Within r²SCAN+rVV10, K (110) on top of Mo (110) is found to have a work of separation of 1.03 J/m2, a minimum interfacial distance of 3.39 Å and a work function of K minus that of Mo of -2.31 eV. BP (110) on top of HgCdTe₂ (112) [zincblende (110)], fit 3 was studied in r²SCAN+rVV10, where its work of separation equals 0.725 J/m2, its minimum interfacial distance equals 2.37 Å and its dipole-induced potential shift at the interface equals 0.887 eV. Within r²SCAN+rVV10, Au (100) on top of TeO₂ (101) (remark: this method failed a lab check: work of separation) is found to have a work of separation of 0.599 J/m2. Within r²SCAN+rVV10, P6/mmm ThNi2(10-11) on F-43m SiC(110) (remark: this method failed a lab check: work of separation) is found to have a work of separation of 3.24 J/m2. Within r²SCAN+rVV10, Ho (0001) on top of CaGe₂O₅ (101̄), fit 2 (remark: this method failed a lab check: work of separation) is found to have a work of separation of 4.29 J/m2. cubic GeTe (100) on top of Hg₃S₂Cl₂ (100) was studied in r²SCAN+rVV10, where its work of separation equals 0.783 J/m2, its minimum interfacial distance equals 2.28 Å and its dipole-induced potential shift at the interface equals -1.17 eV. Within r²SCAN+rVV10, TaBO₄ (100) on top of CuInS₂ (101) is found to have a work of separation of 0.604 J/m2, a minimum interfacial distance of 2.20 Å and a dipole-induced potential shift at the interface of -0.000796 eV. Li (100) on top of HfW₂ (100) was studied in r²SCAN+rVV10, where its work of separation equals 2.54 J/m2, its minimum interfacial distance equals 2.76 Å and its work function of Li minus that of HfW₂ equals -1.07 eV. Ta₂AlC (0001) on top of BiCuS₂ (001) was studied in r²SCAN+rVV10 (remark: this method failed a lab check: work of separation), where its work of separation equals 3.16 J/m2. Within r²SCAN+rVV10, C2/m TaAs2(10-1) on F-43m ScPtSb(110) (remark: this method failed a lab check: work of separation) is found to have a work of separation of 1.19 J/m2. AlSb (110) on top of SnO₂ (101), fit 2 was studied in r²SCAN+rVV10, where its work of separation equals 1.84 J/m2, its minimum interfacial distance equals 1.75 Å and its dipole-induced potential shift at the interface equals -0.599 eV. KI (100) on top of SrTiO₃ (100) was studied in r²SCAN+rVV10, where its work of separation equals 0.364 J/m2, its minimum interfacial distance equals 2.91 Å and its dipole-induced potential shift at the interface equals -0.0258 eV. R-3m Al4C3(0001) on P63mc GaN(0001)A, fit 2 was studied in r²SCAN+rVV10, where its work of separation equals 2.56 J/m2, its minimum interfacial distance equals 2.04 Å and its dipole-induced potential shift at the interface equals -0.380 eV. Ta₂O₅ (100) on top of Ba₃V₂O₈ (0001) was studied in r²SCAN+rVV10, where its work of separation equals 0.734 J/m2, its minimum interfacial distance equals 2.01 Å and its dipole-induced potential shift at the interface equals 2.51 eV. NbSe₂ (0001) on top of Mo (110), fit 3 was studied in r²SCAN+rVV10, where its work of separation equals 2.27 J/m2, its minimum interfacial distance equals 2.50 Å and its work function of NbSe₂ minus that of Mo equals 1.18 eV. Within r²SCAN+rVV10, Fm-3m CaF2(110) on P21/c LaTaO4(001), fit 2 is found to have a work of separation of 1.43 J/m2, a minimum interfacial distance of 2.14 Å and a dipole-induced potential shift at the interface of -0.668 eV. Within r²SCAN+rVV10, Sn (100) on top of ThRh₃ (110), fit 2 is found to have a work of separation of 3.56 J/m2, a minimum interfacial distance of 2.60 Å and a work function of Sn minus that of ThRh₃ of -0.219 eV. P6/mmm ScB2(11-20) on Fm-3m Cu(100), fit 3 was studied in r²SCAN+rVV10, where its work of separation equals 3.42 J/m2, its minimum interfacial distance equals 2.12 Å and its work function of ScB₂ minus that of Cu equals -0.896 eV. Within r²SCAN+rVV10, Fm-3m NbN(100) on P21/c LaTaO4(001) (remark: this method failed a lab check: work of separation) is found to have a work of separation of 1.11 J/m2. Fm-3m Al(100) on Pm-3m TmMg(100) was studied in r²SCAN+rVV10, where its work of separation equals 2.43 J/m2, its minimum interfacial distance equals 2.89 Å and its work function of Al minus that of TmMg equals 1.14 eV. Within r²SCAN+rVV10, cubic TaN (100) on top of tetragonal HfO₂ (001) (remark: this method failed a lab check: work of separation) is found to have a work of separation of 2.30 J/m2. Within r²SCAN+rVV10, FeAl₆ (001) on top of LaScO₃ (001) (remark: this method failed a lab check: work of separation) is found to have a work of separation of 1.51 J/m2. NbAs (103) on top of Ru (101̄1), fit 3 was studied in r²SCAN+rVV10, where its work of separation equals 3.73 J/m2, its minimum interfacial distance equals 2.29 Å and its work function of NbAs minus that of Ru equals -0.195 eV. Ta₂O₅ (110) on top of MgGeAs₂ (101) was studied in r²SCAN+rVV10, where its work of separation equals 1.28 J/m2, its minimum interfacial distance equals 1.97 Å and its dipole-induced potential shift at the interface equals -0.729 eV. Within r²SCAN+rVV10, Mo₂B (211) on top of Ru (0001) is found to have a work of separation of 5.54 J/m2, a minimum interfacial distance of 2.15 Å and a work function of Mo₂B minus that of Ru of -0.432 eV. Au (100) on top of ZnSe₂ (100) was studied in r²SCAN+rVV10 (remark: this method failed a lab check: work of separation), where its work of separation equals 0.828 J/m2. the Cu₃Au (111)/KCl (001) (rock salt type) interface was studied in r²SCAN+rVV10 (remark: this method failed a lab check: a work of adhesion's change between two substrates), where its work of separation equals 0.390 J/m2, its work of adhesion (limited to the metal's work of cohesion) equals 0.392 J/m2 and its wetting angle equals 139 °. Na (111) on top of Co₂MnSi (111) was studied in r²SCAN+rVV10, where its work of separation equals 1.68 J/m2, its minimum interfacial distance equals 2.90 Å and its work function of Na minus that of Co₂MnSi equals -2.53 eV. Within r²SCAN+rVV10, orthorhombic CsPbBr₃ (010) on top of InP (100) is found to have a work of separation of 0.777 J/m2, a minimum interfacial distance of 2.69 Å and a dipole-induced potential shift at the interface of 0.513 eV. Within r²SCAN+rVV10, SrSn (001) on top of Ga₃PO₇ (112̄0) (remark: this method failed a lab check: work of separation) is found to have a work of separation of 2.10 J/m2. Within r²SCAN+rVV10, NbB (010) on top of NdTe (100) is found to have a work of separation of 2.62 J/m2, a minimum interfacial distance of 2.93 Å and a work function of NbB minus that of NdTe of 1.16 eV. Within r²SCAN+rVV10, K(110) on Si-ended La2SiO5(010) (X1 oxyorthosilicate structure) (remark: this method failed a lab check: a work of adhesion's change between two substrates) is found to have a work of separation of 0.530 J/m2, a work of adhesion (limited to the metal's work of cohesion) of 0.265 J/m2 and a wetting angle of 0 °.